Crystal	Space group	System	Method	Density of states within about 0.4 eV of the Fermi energy [states/eV per atom]
AuV<sub>8</sub>Ta<sub>3</sub>	#156	Sc-on-Ta substitution (Sc<sub>Ta</sub>) (next to 3 Au, 1 Ta and 12 V), Sc doping level: 11.1%	LDA	1.051